{"formula": "o-HfO2", "sg": "Pca21, No. 29", "case": "oxygen self-interstitial adjacent to the oxygen self-interstitial, charge 0, at a 3-fold site of O, C1 symmetry, local vibrational mode: the 2nd highest of 2, mainly a stretch of O-O", "xc": "r2SCAN", "remark": "its lab check passed, but had no case like this", "harmonic vibrational wavenumber [cm⁻¹]": 927, "harmonic mode frequency ω (¹⁸O/¹⁸O defect instead of ¹⁶O/¹⁶O) [cm⁻¹]": 906, "harmonic vibrational frequency with one ¹⁶O atom 1.46 Å from the defect's O replaced by ¹⁸O [cm⁻¹]": 899}
{"formula": "(101)-oriented alpha-cristobalite SiO2 with 4.9 Q3 Si-OH surface sites per nm²", "case": "band of the bend of OH bonded to Si (mixed with the Si-O stretch of OH bonded to Si; motion of the slab's own bonds; the higher in wavenumber of 2 such; one mode per cell) at the reacting site after the step O-HfCl3* + H2O2 → O-HfCl2(OOH)* + HCl (earlier: HfCl4 binds at O-H and loses Cl as HCl), computational cell 1.6 nm² in area", "xc": "r2SCAN+rVV10", "remark": "such values missed their lab check in r2SCAN+rVV10; the product may have lower forms", "ω_harm [cm⁻¹]": 975}
{"formula": "H-passivated Si(100)-2×1 surface made up of H–Si–Si–H dimers", "case": "band of the bend of SiH bonded to three Si (6 modes per cell) at the reacting site before the step Si-H* + Hf(NEt2)4 → Si-Hf(NEt2)3* + HNEt2, computational cell 1.2 nm² in area", "xc": "rev-vdW-DF2", "intensity-weighted mean harmonic frequency [cm⁻¹]": 595}
{"formula": "clean (110) surface of molybdenum", "case": "band of the umbrella of CH3 bonded to three Mo (mixed with the antisymmetric deformation of CH3 bonded to three Mo; one mode per cell) at the reacting site before the step Me* → CH2* + H* (earlier: Me is adsorbed alone), computational cell 1.1 nm² in area", "xc": "r2SCAN+rVV10", "remark": "such values missed their lab check in r2SCAN+rVV10", "ω_harm [cm⁻¹]": 1254, "harmonic band position after H → D exchange [cm⁻¹]": 926}
{"formula": "β-Si3N4(0001) with 6.0 NH2 and 6.0 NH per nm²", "case": "band of the Si-N stretch of NH2 bonded to Hf and Si (4 modes per cell) at the reacting site after the step N-HfCl3* + NH3 → N-HfCl2(NH2)* + HCl (earlier: HfCl4 binds at N-H and loses Cl as HCl), 1.5 nm² cell", "xc": "PBEsol", "remark": "such values missed their lab check in r2SCAN+rVV10; the product may have lower forms; less sure, as it couples to atoms that were held", "intensity-weighted mean harmonic frequency [cm⁻¹]": 780}